We ran r2SCAN on Sb replacing As at the coherent twin interface with (111) twin plane in indium arsenide (InAs) (F4̄3m) (ortho-twin, in the 0 charge state) (remark: not checked against measurements) and found that its E_seg at the site nearest the fault plane, negative for binding is -0.005 eV and its change in fault energy per 1% of sites, estimated for a dilute random solid solution is 0.0 mJ/m².
We ran r2SCAN-D4/SMD//B3LYP-D4 on the aqueous cleavage of the Ge-F bond of Ge(OH)3-F by H2O2 (keeping its O-O bond) (associative attack at 1 molar etchant, with 3 more water molecules included explicitly) (remark: this method missed its lab check; the change with temperature is unreliable) and found that its lg(k/s⁻¹) per bond from Eyring theory at 80 °C and c(etchant) = 1 mol/L is 5.6.